Calculated properties

α-AlF3(11-20) slab, reaction Al* + 3 F* + 2 SiCl4(g) → Al vacancy + AlFCl2(g) + 2 SiFCl3(g) at a top Al atom (originally bonded to 5 F), 1.39 nm² supercell by RPBE//r2SCAN+rVV10 (remark: r2SCAN+rVV10 missed its lab check on which materials etch) => overall reaction energy per atom removed 1.71 eV
ScF3(100) slab at its fivefold-coordinated site, reaction Sc* + 3 F* + HI(g) → Sc vacancy + ScF2I(g) + HF(g) at a top Sc atom (originally bonded to 5 F), 1.62 nm² supercell by rev-vdW-DF2//r2SCAN+rVV10 (remark: r2SCAN+rVV10 missed its lab check on which materials etch; the vacancy's form may be peculiar to r2SCAN+rVV10) => overall reaction energy per atom removed 5.29 eV
amorphous-phase AlOF, reaction Al* + 3 F* + 2 Ga(NMe2)3(g) → Al vacancy + AlF(NMe2)2(g) + 2 GaF(NMe2)2(g) at a top Al atom (originally bonded to 4 F and 2 O), rebuilt surface structure, A_cell = 1.39 nm² by RPBE//r2SCAN+rVV10 (remark: r2SCAN+rVV10 missed its lab check on which materials etch; one site of one small amorphous model) => overall reaction energy per atom removed 3.32 eV
Cl-terminated (-111) surface of monoclinic HfO2 with 9.2 Cl atoms per nm², reaction Hf* + 4 Cl* + 3 HBr(g) → Hf vacancy + HfClBr3(g) + 3 HCl(g) at a top Hf atom (originally bonded to 4 O and 3 Cl), 1.31 nm² supercell by rev-vdW-DF2//r2SCAN+rVV10 (remark: r2SCAN+rVV10 missed its lab check on which materials etch; includes the strain of a crowded layer; may include a rearrangement of the surface) => overall reaction energy per atom removed 0.81 eV